First-principles data

- Mg2MnSe3 (Imm2, No. 44), (100) facet, 4.2 Å thick: HSE06 (remark: not the ground state) specific surface energy 0.40 J m⁻²
- LaPtGa2Ge (Fmm2, No. 42): PBEsol near-Fermi-level density of states (DOS, window half-width ≈ 0.4 eV) 0.340 states/eV per atom, ΔH_mix relative to LaPtGa3 (I4mm) and LaPtGe3 (I4mm) -52.33 meV/atom
- NaLiZnSe2 (C2/m, No. 12), (010) facet, 8.1 Å thick: HSE06 average nearest-neighbour interatomic distance 2.489 Å, film thickness measured between the outermost atomic centers 6.676 Å, min. internuclear distance 2.347 Å
- La3Pt2NiIn3 (P31m, No. 157), neutral platinum vacancy, 27-atom supercell, referenced to the pure elements: r2SCAN+rVV10 defect formation enthalpy ΔH_f 2.42 eV
- YScCu (P4/nmm): PBEsol (remark: without LO-TO splitting) maximum zone-center phonon frequency (no LO-TO splitting) 257 cm^-1
- ε-InSe (P-6m2), Bi substituting for Se (site 1 of 2), 1 in 16: PBEsol+D3 (remark: doubtful) net spin magnetisation per cell 0.279 μ_B, maximum local spin moment 0.035 μ_B
- InTe (Fm-3m), Pd substituting for In, 1 in 27: r2SCAN near-Fermi-level density of states (DOS, window half-width ≈ 0.4 eV) 0.430 states/eV per atom
- Cr4Al, (110) film, approx. thickness: 9 Å, orientation: {310} (parent cubic basis): SOGGA near-Fermi-level density of states (DOS, window half-width ≈ 0.2 eV) 0.743 states/eV per atom